DFT results

Ba3ClF5 in P4/mmm by DFT-r2SCAN -> magnetic moment 0.00 μB/atom
LuPt2Si2 in C2/m by DFT-r2SCAN -> magnetic moment 0.00 μB/atom
AgAuI2 in Ibam by r2SCAN+rVV10 -> magnetic moment 0.00 μB/atom
Al3IrO6 in R3 by DFT-r2SCAN -> magnetic moment 0.00 μB/atom
GeO in Pnma by r2SCAN+D4 -> magnetic moment 0.00 μB/atom
ZrCu5Sb in P4/nmm by DFT-r2SCAN -> magnetic moment 0.00 μB/atom
antiperovskite La3InO by r2SCAN+rVV10 -> magnetic moment 0.00 μB/atom
ThRuIn in Pnma by DFT-r2SCAN -> magnetic moment 0.00 μB/atom
Ni3OsIr2Pt2 in P4/mmm by DFT-r2SCAN (remark: the magnetic order is undecided) -> magnetic moment 0.42 μB/atom
Bi2B8O15 (bismuth octaborate) in P-1 by DFT-r2SCAN -> magnetic moment 0.00 μB/atom
CaZnP2O7 in C2 by DFT-r2SCAN -> magnetic moment 0.00 μB/atom
Cs3KF4 in Pm-3m by DFT-r2SCAN -> magnetic moment 0.00 μB/atom
Zr2Ga3Te in Cmcm by r2SCAN+rVV10 -> magnetic moment 0.00 μB/atom
Rb2SrCl4 in C2 by DFT-r2SCAN -> magnetic moment 0.00 μB/atom
TaRhGe in Pnma by DFT-r2SCAN -> magnetic moment 0.00 μB/atom
Cs2BaW2O8 in C2/c by DFT-r2SCAN -> magnetic moment 0.00 μB/atom
ScHF in R-3m by vdW-DF-cx -> magnetic moment 0.00 μB/atom
AcPdGe in P6_3/mmc by DFT-r2SCAN -> magnetic moment 0.00 μB/atom
NdInTe4 in P4/nbm by r2SCAN+rVV10 (remark: 4f moments left out) -> magnetic moment 0.00 μB/atom
LuCu4Be in R3m by DFT-r2SCAN -> magnetic moment 0.00 μB/atom
CsPaO3 in Pm-3m by r2SCAN+rVV10 -> magnetic moment 0.00 μB/atom
K7LiSc8Cl16F16 in Fmm2 by DFT-r2SCAN -> magnetic moment 0.00 μB/atom
IrTeI in Pmmn by r2SCAN+rVV10 -> magnetic moment 0.00 μB/atom
B2 TmMg in Pm-3m by DFT-r2SCAN (remark: 4f moments left out) -> magnetic moment 0.00 μB/atom